Within hybrid DFT (HSE06), LiInSi2O6 (C2/c) is found to have a computed widest gap near the Fermi level of 5.646 eV and a computed gap between filled and empty levels of 5.646 eV.